Computed values

formula & symmetry & lab value & theory & bulk modulus [GPa] \\
\hline
CdNa$_2$Pb & F$\bar{4}$3m & - & PET-MAD-S 1.6 (machine-learned potential) & 27 \\
Ge$_2$PbSi & Pmm2 & - & MACE-MPA-0 (machine-learned potential) & 49 \\
half-Heusler BiLaPt & - & - & PBE & 78 \\
C$_2$SiTi & P3m1 & - & PBEsol & 190 \\
BN & Fm-3m & BN (zinc blende, F-43m): bulk modulus = 400 GPa (300 K, adiabatic, derived from elastic constants) & rVV10 & 354 \\
BaCd2CTe & P3m1 & - & PBE & 45 \\
Sn & Fm$\bar{3}$m & Sn (I41/amd): bulk modulus = 58.2 GPa (cast) & GFN1-xTB (tight binding) & 188 \\
Cu$_3$Fe$_5$ & I4/mmm & - & MACE-MPA-0 (machine-learned potential) & 157 \\